Computed values

- Pd8Cu2Se (Immm): r²SCAN electrons per atom (filled shells, Pd 4d) 9.3, band centre from the Fermi level (filled shells, Pd 4d) -2.55 eV, electrons per atom (filled shells, Cu 3d) 9.8, band centre from the Fermi level (filled shells, Cu 3d) -1.85 eV, electrons per atom (filled shells, Se 4p) 4.0, band centre from the Fermi level (filled shells, Se 4p) -6.00 eV
- hexagonal Zr$_{5}$Ge$_{4}$ (P6$_{3}$/mcm): r²SCAN bulk modulus 130 GPa
- orthorhombic ScCoGa$_{4}$ (Cmcm): r²SCAN states at the Fermi level 0.33 per eV per atom
- cubic ScHfIrZn (F-43m): r²SCAN unscreened plasma energy of free electrons 3.02 eV, lowest plasmon 14.92 eV, plasmonic quality −ε1/ε2 at 633 nm 0.05, sunlight absorbed by an opaque piece 49 %, daylight through a 10 nm film 43 %, mean interband ε2 from 800 to 2500 nm 34